Computed values

Formula  Space group  Case  Method  VBM depth below vacuum [eV]
Zn2O(SO4)  C2/m  (001) surface, ending in O over S, from the bulk band edges  HSE06  9.55
(010)-oriented AuLi$_3$S$_2$ surface  Ibam, #72  Li termination above S, from the bulk band edges  HSE06  4.47
(100)-oriented α-Al$_2$Ca$_3$N$_4$ surface  -  Ca termination above N, from the bulk band edges  r2SCAN  3.78
Ag2InAlSe4  I-4  (110) surface, ending in Se over AgIn, from the bulk band edges  r2SCAN+rVV10  5.81